Task: estimate the LAK on r2SCAN geometries result for a Zn atom (neighbours O at 1.90, 1.93 and 2.13 Å; nearest metal Ga at 2.75 Å; 1.7 Å from the defect) at an O vacancy (charge +1; the missing O was bonded to 1 In and 2 Zn; nearest metals Zn at 1.7 Å, In at 2.2 Å, Zn at 2.3 Å, Zn at 3.7 Å and In at 4.0 Å) in InGaZnO4 (amorphous, low density, 5.24 g/cm³) (remark: not checked against measurements; a learned potential made the glass; the isotropic part lacks core polarization; this form is never the stable one in HSE06).
Answer: ⁶⁷Zn Fermi contact coupling constant 147 MHz, smallest-magnitude principal value of the ⁶⁷Zn hyperfine tensor 137 MHz, intermediate-magnitude principal component of the zinc-67 hyperfine interaction 140 MHz and principal ⁶⁷Zn hyperfine coupling constant of largest magnitude 163 MHz

Q: What does a collision-limit estimate on ωB97M-V//PBE0-D3(BJ) give for the gas-phase reaction Ge(OtBu)4 → Ge(OtBu)3 + OtBu (remark: not checked against measurements)?
A: The log10 k∞ (s⁻¹), upper bound, 200 °C is -22.1, the log10 k∞ (s⁻¹), upper bound, 300 °C is -14.5 and the log10 k∞ (s⁻¹), upper bound, 400 °C is -9.1.

Task: estimate the r2SCAN result for an O atom (bonded to 1 In, 1 Ga and 1 Zn; 2.43 Å from the defect) at interstitial H (charge -1; as a hydroxyl; nearest metals In at 2.6 Å, In at 2.7 Å, Zn at 2.8 Å, Ga at 2.8 Å and Zn at 3.2 Å) in a-InGaZnO (In:Ga:Zn = 2:1:1) (remark: not checked against measurements; a learned potential made the glass; it may ionize in a larger cell; metals trap two of the electrons, and in HSE06 such forms are almost never as stable as charge +1; without the cell's charged background, about 0.2 eV higher per unit of positive charge; with the core hole its sign may differ).
Answer: initial-state contribution to the O 1s binding energy shift from the average over O atoms in the defect-free film -0.06 eV and O 1s binding energy shift without final-state effects, relative to the same atom in the absence of the defect -0.21 eV

Q: What does B2GP-PLYP-D3(BJ)//ωB97X-D3(BJ) give for e + BaF → Ba+ + F- + e (ion-pair production, gas phase) (remark: not checked against measurements)?
A: The thermochemical threshold at 0 K is 7.68 eV.

Q: What does ωB97M(2)//PBE0-D3(BJ) give for the gas-phase reaction GeH3(NiPr2) → GeH2 + HNiPr2 (remark: not checked against measurements)?
A: The ΔH‡_298K for a single step is 214.5 kJ mol⁻¹.

Task: estimate the r2SCAN+rVV10 result for a surface O atom (bonded to H and Si, and to Al of the adsorbate; 0.1 Å below the adsorbate-free surface's top heavy atom) beside the adsorbed product of the step O-AlMe2* + NH3 → O-AlMe(NH2)* + CH4 (earlier: AlMe3 monomer binds at O-H and loses Me as CH4) on α-cristobalite SiO2(101) with 4.9 Q³ silanols/nm² (coverage 0.61 per nm²) (remark: the product may have lower forms).
Answer: d(O–H) 0.97 Å, d(O–Si) 1.69 Å and O(surface)-Al(adsorbate) bond distance 1.98 Å

Q: What does HSE06 give for an O vacancy near the interface of Hf0.5Zr0.5O2/SiO2 on Si(001) (4.6 Å into the amorphous Hf0.5Zr0.5O2 from interface 2, the first interface of SiO2 with Hf0.5Zr0.5O2, total charge +1, reaction: H in the O vacancy → the vacancy + H on a nearby anion) (remark: one path at one site in one model; an end point may not be fully relaxed; the path dips below its start; the reactants have a lower arrangement; the end differs between HSE06 and r2SCAN; not checked against measurements)?
A: The ΔE = E_final − E_initial is 0.88 eV.

Task: estimate the rev-vdW-DF2 result for Pt_ad on free-standing ML InSe (remark: not checked against measurements).
Answer: binding energy of the free neutral atom to the sheet (positive if bound) 4.28 eV

Q: What does r2SCAN on HSE06 geometries give for Fe on the Si site in sinoite (Si2N2O) (charge -2, spin 2, about C1 symmetry, nucleus: Si with 1 O at 1.56 Å and 3 N at 1.74 to 1.75 Å, 3.13 Å from the atom with the most spin) (remark: the isotropic part lacks core polarization)?
A: The ²⁹Si a_iso is -6.29 MHz and the A_dip(²⁹Si) (A∥ = A_iso + 2A_dip) is -0.60 MHz.

Task: estimate the HSE06 result for the H interstitial near the interface between HfO2/SiO2 and Si0.75Ge0.25(001) strained to Si (0.4 Å into the Si0.75Ge0.25 from interface 4, the lower (001) face of Si0.75Ge0.25 against SiO2, bonded to 2 Si at charge +1, bonded to 1 Si at charge -1) (remark: one site in one model; a metastable level; this method missed its lab check; includes rebonding).
Answer: vertical trap level above EV of Si0.75Ge0.25, charge state 0 → -1 1.14 eV, relaxation energy after the vertical transition from charge 0 to -1 0.99 eV and mass-weighted displacement ΔQ between charge states 0 and -1 7.5 amu^½ Å

Q: What does RPBE//rev-vdW-DF2 give for the dissociation step *CH2NH2 → *CH2 + *NH2 on the (111) facet of Cu?
A: The energy barrier for the surface reaction from the adsorbed initial state is 1.49 eV.

Q: What does r2SCAN+rVV10 give for the reaction Ru(tmm)(CO)3 → Ru(tmm)(CO)2* + CO* (Ru(tmm)(CO)3 = tricarbonyl(trimethylenemethane)ruthenium) at a full inhibitor layer of acetylacetone (enol) (bound by Hacac → C5H7O2* + ½ H2; 2.4 per nm²), less one molecule per cell, on clean platinum (111) surface (1.67 nm² cell) (remark: not checked against measurements)?
A: The transition-state energy relative to the separated reactants is -2.59 eV, the ΔE‡ (from the adsorbed state) is 0.18 eV, the TS energy on the inhibited surface relative to that on the uninhibited surface, each at its best site is 1.10 eV and the reaction energy before product desorption, relative to the separated reactants is -2.61 eV.

Task: estimate the HSE06 on r2SCAN+rVV10 geometries result for a free-standing (001) film of 8 cation layers cut from monoclinic (P21/c) Hf0.5Zr0.5O2 (Hf and Zr in alternate planes, with 2 H2O taken up on each face per 27 Å² cell) (remark: the same calculation in r2SCAN+rVV10 missed its lab check).
Answer: surface energy σ (mean of both faces, relative to the crystal and free H2O at 0 K) 0.02 J m-2 and total-energy change on adsorption per H2O added to the pristine slab (negative if stabilizing) -1.262 eV

Task: estimate the ωB97M(2)//PBE0-D3(BJ) result for the gas-phase reaction WF4 → WF3 + F.
Answer: ΔHr(T = 298 K) 528.6 kJ mol⁻¹

Q: What does PBEsol (partly with r2SCAN force constants) + T-matrix and Boltzmann transport give for C on Be's site in wurtzite BeO in P63mc (charge -4, C relaxed off the site, like an interstitial beside a vacancy, no free-carrier scattering, 1e20 defects/cm³) (remark: the same calculation in r2SCAN missed its lab check on dopants that give free carriers)?
A: The average mass-only phonon-defect scattering rate at 3 THz is 0.0059 ns⁻¹, the average mass-only phonon-defect scattering rate at 4 THz is 0.019 ns⁻¹, the average mass-only phonon-defect scattering rate at 6 THz is 0.11 ns⁻¹, the average mass-only phonon-defect scattering rate at 8 THz is 0.45 ns⁻¹, the average mass-only phonon-defect scattering rate at 12 THz is 2.9 ns⁻¹ and the average mass-only phonon-defect scattering rate at 16 THz is 2.9 ns⁻¹.

Q: What does rev-vdW-DF2 give for CH2CC(ads) → CHCC(ads) + H(ads) on Al-terminated θ-phase CuAl2(001)?
A: The C-H separation at the saddle point for the dissociating bond is 1.60 Å, the modulus of the imaginary harmonic frequency of the transition structure on a rigid slab is 1295 cm⁻¹, the net Bader charge on the adsorbate in the activated complex is -2.65 e and the ΔE_ZPE‡ for the forward reaction is -0.21 eV.